[GGA-PBE] PtBa₂ (No. 225): formation energy = -0.61 eV/atom
[r²SCAN] TiMgNd₂O₆ (No. 148): formation energy = -3.50 eV/atom